Computed values

Co6SiGe2 [P-62m], Al_Ge defect, 1 of 6 replaced; r2SCAN+rVV10 (remark: doubtful); net spin moment of the cell: 22.17 μB
2H-BaNiO3 [P63/mmc], Nb substituting for Ni, 1 in 6; PBE0; net spin moment of the cell: 1 μB; largest spin moment on one atom: 0.688 μB
Bi3AsSe3 [P2_1/m], (0 1 0) face, 10.5 Å slab; optB86b-vdW; calculated band gap: 0.25 eV
CsNa2F3 [Immm]; WC (remark: doubtful: it includes the strain energy of another functional's geometry); energy of formation: -2.65 eV/atom
GaAlB2P4 [Cm], (0 1 0) face, 5.2 Å slab; DFT-PBEsol; calculated band gap: 0.00 eV
Co3Si2Ge [P-3m1]; WC; density of states within about 0.4 eV of the Fermi level: 0.705 states/eV per atom; spin polarisation near the Fermi level: -36.49 %; largest spin moment on one atom: 0.560 μB
Co, (0001) thin film, about 10 Å thick, with iridium in place of the outermost cobalt; DFT-PBEsol; density of states within about 0.2 eV of the Fermi level: 1.116 states/eV per atom; spin polarisation near the Fermi level: -13.00 %; largest spin moment on one atom: 1.651 μB
HfP2O6Cl2 [P-3m1]; SevenNet-0+D3(BJ) (machine-learned potential); shear modulus (Hill average): 29.77 GPa; Young's modulus (Hill average): 70.62 GPa; elastic constant C11: 144.9 GPa; elastic constant C12: 54.71 GPa; elastic constant C13: 12.78 GPa; elastic constant C33: 23.48 GPa
In2Au2Sn [P2_1/m], (0 1 0) face, 4.7 Å slab; hybrid DFT (HSE06); calculated band gap: 0.00 eV
BaCuBi [I4_1md]; WC (remark: doubtful: it includes the strain energy of another functional's geometry); energy of formation: -0.52 eV/atom
HfTi2N [Cmmm], (100) surface, 4.6 Å film; DFT (r2SCAN); work function: 4.16 eV
Mn2ZnO6 [P-31m], (11-20) surface, 9.6 Å film; hybrid DFT (HSE06); ionization energy: 7.11 eV
Ir7Al [Fm-3m], neutral v_Al defect, in the aluminum-rich limit, using a cell of 32 atoms; rev-vdW-DF2 (remark: doubtful: it includes the strain energy of another functional's geometry); defect formation energy: 3.23 eV
Hf4ZrS6Se4 [P3m1]; HSE06+D3(BJ); calculated widest gap near the Fermi level: 1.282 eV; calculated gap between filled and empty levels: 1.282 eV
SrMnGe [P4/nmm], (100) surface, 4.0 Å film; DFT-PBEsol; calculated band gap: 0.00 eV
Ga4TiO8 [P-1], Br_O defect (next to 3 Ga), 1 of 16 replaced; DFT (r2SCAN); lattice constant a: 2.995 Å; lattice constant b: 6.904 Å; lattice constant c: 8.006 Å; mean distance from the doped site to its 3 nearest neighbours: 2.474 Å; change in volume per atom: 8.169 %